DFT results

formula	symmetry	functional	remark	result
PbZnS2	R-3m	DFT-PBEsol	-	VRH shear modulus G 23.74 GPa; isotropic Young's modulus in the Voigt–Reuss–Hill (VRH) scheme 64.53 GPa; elastic constant C11 99.57 GPa; elastic constant C12 65.66 GPa; elastic constant C13 58.88 GPa; elastic constant C33 123.7 GPa
VWCO	P3m1	DFT-r2SCAN	doubtful: it includes the strain energy of another functional's geometry	formation energy -0.6 eV/atom